Simulation summary

Formula  System  Theory  Remark  Result
substitutional P at the Ni site of the Σ5 (310)[001] symmetric tilt grain boundary in CsCl-type NiAl  1 solute atom per 0.78 nm²  RPBE  not checked against measurements; the solute relaxes over 1 Å off that site  segregation energy at the most stable site, relative to a substitutional site in bulk NiAl (negative = favorable segregation) -1.79 eV
Si substituting for Al at the coincidence interface of NiAl(110) with O-terminated α-quartz SiO2(0001)  one solute atom per 1.74 nm², matched at 15:8 surface cells, rotated by 30°, SiO2 strained by 2.9% and 0.8%  DFT (r2SCAN)  not checked against measurements; an idealized interface, with no sites tried inside the SiO2; the partner has distorted  segregation energy at the most stable site, relative to a substitutional site in bulk NiAl (negative = favorable segregation) -0.54 eV
Si substituting for Ni at the coincidence interface of NiAl(110) with Si-terminated 3C-SiC(111)  substitution at the most open Ni site, coverage one solute per 1.16 nm², 10 and 14 surface cells matched, relative rotation 10.9°, SiC strained 1.4% and -0.6%  DFT (r2SCAN)  not checked against measurements; an idealized interface, with no sites tried inside the SiC  segregation energy relative to a substitutional site in bulk NiAl (negative = favorable segregation) -0.47 eV